| Compound | Space group | System | Method | Substitution energy [eV] |
|---|---|---|---|---|
| MgAg2GeS4 | I-4 | Pb substituting for Ge (Pb_Ge), site fraction 1/5 | r2SCAN | 1.0 |